Formula; Space group; System; Method; Result
CaNiZnSi2; I-4m2; (101) surface, ending in half a plane of Ca over Ni and, on the other side, ending in half a plane of Ca over Zn; r²SCAN; "averaged surface energy E_surf 1.30 J/m²; mean tensile surface stress averaged over in-plane directions 0.6 N/m"
ordered Ga₀.₂₅Al₁.₇₅O₃(011̄2) surface; R3̄, rhombohedral; top layer a half-occupied layer of O, then 4 O and 4 Al; r²SCAN; "height of occupied surface states above the valence-band maximum (VBM) 2.29 eV; unoccupied surface-state depth (Ec − Ess) 1.67 eV; scalar surface stress ½ Tr f (positive if tensile) 1.6 N/m"